DFT results

## GaTaO$_{4}$ (I4$_{1}$md)
MACE-MPA-0 (machine-learned potential) results
single-crystal elastic constant C44: 94.10 GPa
VRH Poisson's ratio: 0.292
speed of sound (longitudinal, polycrystalline): 6.391 km s⁻¹
polycrystalline shear wave velocity: 3.465 km s⁻¹
Debye temperature Θ$_{D}$ from the average sound velocity: 514.1 K

## AcScTeO$_{6}$(11-20) (P312), 5.4 Å film
r²SCAN results
surface energy per unit area: 1.2 J m⁻²

## Ga2AlIn3N6 (P1)
r²SCAN results
conduction-band effective mass: 0.12 mₑ

## Mg$_{4}$Ag$_{2}$Au$_{4}$InHg (P2/m)
LDA results
calculated band gap: 0.0 eV